Computed values

r2SCAN predicts that IrY$_{8}$ (P$\bar{6}$2m) has a states at the Fermi level of 0.92 per eV per atom.
r2SCAN gives ZnCoHf$_{2}$ (P4/mmm) a states at the Fermi level of 0.81 per eV per atom.
r2SCAN gives LuLa$_{2}$Si$_{2}$ (P4/mbm) a states at the Fermi level of 0.72 per eV per atom.
r2SCAN predicts that MnMoTa$_{2}$ (Pmma) has a states at the Fermi level of 0.62 per eV per atom.
r2SCAN gives AgNi$_{2}$Sc$_{5}$ (I4/mcm) a states at the Fermi level of 0.85 per eV per atom.
r2SCAN predicts that Mg2Rh5PdB2 (P4/mbm) has a states at the Fermi level of 0.64 per eV per atom.
r2SCAN gives Sc3Ag4Sn4 (Immm) a states at the Fermi level of 0.26 per eV per atom.
r2SCAN gives SnPt$_{12}$Y$_{3}$ (P4/mmm) a states at the Fermi level of 0.62 per eV per atom.